Calculated properties

[DFT (r2SCAN)] rhombohedral Br₆PbRb₄ (space group R-3c), In_{Pb} defect, 1 in 4: ΔE_sub = 0.9 eV
[hybrid DFT (HSE06)] ZrNi2Si2 (space group P4/nmm), (100) surface, 7.6 Å film (remark: doubtful: it includes the strain energy of another functional's geometry): surface energy per unit area = 2.1 J m-2
[r²SCAN+rVV10] trigonal Se₅TaTe₃W₃ (space group P3m1), V_{Se}[0] defect (site 2 of 5), 48-atom cell, from the pure elements: E_f = 3.8 eV
[DFT (r2SCAN)] orthorhombic Ag₂Br₂ClCs (space group Ama2): volume per atom = 33 A^3/atom
[DFT (LDA)] VTaCSe2 (space group P3m1), sheet, 1 layer: density of states N(E) averaged over approximately E_F ± 0.2 eV = 0.221 states/eV per atom
[DFT (PBEsol)] SrMg2PtGa, (100) film, about 9 Å thick, with Al for the outermost Ga: mean nearest-neighbor separation = 2.666 Å, separation of the outermost nuclei along the surface normal = 6.844 Å, nearest-neighbour separation between a substitutional atom and the host film = 2.381 Å
[rVV10] monoclinic SbSnTe₃ (space group P2₁/m), Si_{Sb} defect, 1 in 8: density of states N(E) averaged over approximately E_F ± 0.4 eV = 0.502 states/eV per atom
[HISS] rhombohedral P₄Sn₃ (space group R-3m), (11-20) surface plane, 8.2 Å film (remark: doubtful: it includes the strain energy of another functional's geometry): surface energy per unit area = 0.5 J m-2
[r²SCAN+SOC] orthorhombic AuBi₂Sn (space group Pmmn), (100) surface plane, 7.8 Å film: workfunction = 4.2 eV
[r²SCAN+rVV10] tetragonal Pb₇SSe₄Te₂ (space group I4mm), V_{Se}[0] defect (site 4 of 4), 28-atom cell, from the pure elements: E_f = 2.3 eV
[r²SCAN+D3(BJ)-ATM] orthorhombic As₃CsMg₂Zn₂ (space group Pmmm), Asᵢ[0] defect, 32-atom cell, from the pure elements: E_f = 2.0 eV
[r²SCAN+D3(BJ)] orthorhombic CoNbTe₂ (space group Cmce): enthalpy of formation = -0.4 eV per atom
[PBEsol+DMFT] CaCo5 (space group P6/mmm): max. long-lived d moment (PM state) = 1.087 μB, maximum instantaneous local moment of a d shell = 1.657 μB
[DFT (r2SCAN)] Ba₂Pt₃, (110) surface slab, about 7 Å thick, with Pd for the outermost Pt: workfunction = 2.9 eV
[BEEF-vdW] 4Hb-Se₂Ta, Y_{Ta} defect (site 2 of 2), 1 in 12: density of states N(E) averaged over approximately E_F ± 0.4 eV = 0.536 states/eV per atom
[DFT (r2SCAN)] rhombohedral CuInS₂ (space group R3m), (11-20) surface plane, 7.8 Å film: E_vac − E_CBM = 4.4 eV; vs experiment: CuInS2 (chalcopyrite, I-42d): electron affinity = 4.04 eV
[SOGGA] orthorhombic IrLiSn₄ (space group Fmmm), Cu_{Li} defect, 1 in 4 (remark: doubtful: it includes the strain energy of another functional's geometry): ΔE_sub = 1.1 eV
[HSE03] monoclinic B₂CoNi₄Pd (space group Pm): computed bandgap energy = 0.0 eV
[DFT (PBEsol)] rhombohedral Ga₄IrRh₂Sr (space group R-3m): computed bandgap energy = 0.0 eV
[HSEsol+SOC] monoclinic BiSe₂ (space group C2/m), two-dimensional structure, 1 layer: computed smallest direct gap = 1.419 eV
[optB88-vdW] orthorhombic Ca₂IrPdZn (space group Imm2), (100) surface plane, 6.2 Å film (remark: doubtful: it includes the strain energy of another functional's geometry): surface energy per unit area = 1.4 J m-2
[DFT (PBEsol)] L12 Fe3Pt (space group Pm-3m), Bi substituting for Pt, 1 in 8 (remark: doubtful): cell spin magnetic moment = 62.58 μB
[r²SCAN+SOC] hexagonal Bi₂Ca₃Sb (space group P6₃/mcm), (10-10) surface plane, 7.2 Å film (remark: doubtful: it includes the strain energy of another functional's geometry): surface energy per unit area = 0.6 J m-2
[MACE-MPA-0 (machine-learned potential)] rhombohedral MoTa₂V₃ (space group R-3m), Ta_{V}[0] defect, 24-atom cell, from the pure elements: E_f = 0.6 eV
[DFT (LDA)] Ti3Ir4In (space group P4/mmm), Ge substituting for In, 1 in 4: density of states N(E) averaged over approximately E_F ± 0.4 eV = 0.646 states/eV per atom
[r²SCAN+rVV10] Sn3O4 (space group P21/c), Ta substituting for Sn (3-fold site), 1 in 12: ΔE_sub = 1.0 eV
[DFT (PBEsol)] rock-salt CNb, La_{Nb} defect, 1 in 27 (remark: doubtful): ΔE_sub = 3.9 eV
[HSE12s] Pd9Al2Bi (space group P4/mmm), Ni substituting for Pd (site 1 of 4), 1 in 36: density of states N(E) averaged over approximately E_F ± 0.4 eV = 0.396 states/eV per atom
[PET-MAD-S 1.6 (machine-learned potential)] 2H delafossite AgAlO₂, (10-10) surface plane, 5.0 Å film: surface energy per unit area = 0.9 J m-2
[DFT (r2SCAN)] rhombohedral AlAs₆In₅ (space group R3): computed maximum gap around the Fermi energy = 0.497 eV, computed highest occupied to lowest unoccupied eigenvalue gap = 0.497 eV
[mBEEF] Mg2Sc2Au2AgZn (space group P-4m2), neutral Au vacancy (site 2 of 2), 32-atom cell, from the pure elements (remark: doubtful: it includes the strain energy of another functional's geometry): E_f = 2.6 eV
[hybrid DFT (HSE06)] monoclinic In₂N₈Sc₃Y₃ (space group P2/m), S_{N} defect (next to 1 In, 2 Sc and 3 Y), 1 in 16: computed maximum gap around the Fermi energy = 1.684 eV, computed highest occupied to lowest unoccupied eigenvalue gap = 0.000 eV